crystal; system; theory; remark; ideal coercive field from the steepest point of the switching energy profile, forward [MV/cm]; intrinsic switching field from the maximum slope of the energy path, backward [MV/cm]
wurtzite GaN co-doped with Sr (4.17% of cation sites) and Hf (4.17% of cation sites); unstressed, one Ga₄₄Sr₂Hf₂N₄₈ SQS, uniform polarity inversion across the flat-layer hexagonal state; r2SCAN+rVV10; "this method missed its lab check; real films switch at far lower fields"; 36.8; 35.7
Ca-doped wurtzite ZnO with Ca on 25% of cation sites; (0001) film, -1% biaxial strain, Zn₃₆Ca₁₂O₄₈ SQS cell, homogeneous polarization switching via the h-BN-like structure; r2SCAN+rVV10; "this method missed its lab check; real films switch at far lower fields"; 43.5; 40.8